crystal & space group & case & method & sum of Hf atomic spin populations [electrons] & sum of Ni atomic spin populations [electrons] & sum of O atomic spin populations [electrons] \\
\hline
monoclinic HfO2 & P21/c & Ni on Hf's site, charge -2, spin 1, about C1 symmetry & DD-PBE0 on HSE06 geometries & 0.02 & 1.75 & 0.23 \\